Calculated properties

Se (space group P3221), at 4.5 GPa by PBEsol => theoretical density 6.118 g/cc, average nearest-neighbor distance ⟨dNN⟩ 2.467 Å, shortest Se nearest-neighbor distance 2.467 Å; vs expt.: Se (phase not stated) at ambient pressure: density = 4.81 g/cm³ (printed as specific gravity)
AlGa₂Sb₃ (space group I-4m2, no. 119) by PBE => theoretical density 4.887 g/cc, average nearest-neighbor distance ⟨dNN⟩ 2.694 Å, lattice parameter along the a axis 4.404 Å, c 18.63 Å, average Sb-site bond length (4 nearest neighbors) 2.694 Å